Ru2Al3 (I4/mmm) | DFT-r2SCAN | average Bader charge of Ru: -2.96 e | average Bader charge of Al: 1.98 e